| Compound | Symmetry | Functional | Calculated smallest direct gap [eV] | Calculated E_gap with SO coupling [eV] |
|---|---|---|---|---|
| tetragonal KSrOsO4 | I4mm | r²SCAN | 0.94 | 0.73 |